r2SCAN+U predicts that Ni15Ge2O19 in P-31m has a shear modulus of 59 GPa and a Young's modulus of 156 GPa.

r²SCAN gives monoclinic Zr4Mo in #12 a shear modulus of 31 GPa and a Young's modulus of 84 GPa.

r²SCAN gives cubic MgIn in #227 a shear modulus of 17 GPa and a Young's modulus of 45 GPa.

r2SCAN+rVV10 predicts that HfNbO4 in Cmmm has a shear modulus of 88 GPa and a Young's modulus of 235 GPa.

r2SCAN+rVV10 predicts that monoclinic Si2(CN2)N2 in #9 has a shear modulus of 45 GPa and a Young's modulus of 109 GPa.

r²SCAN gives TiCrRe2 in Fm-3m a shear modulus of 135 GPa and a Young's modulus of 349 GPa.

r²SCAN predicts that tetragonal potassium azide in #140 has a shear modulus of 14 GPa and a Young's modulus of 35 GPa.

r²SCAN predicts that trigonal Ti3Ta3C4N2 in #164 has a shear modulus of 213 GPa and a Young's modulus of 519 GPa.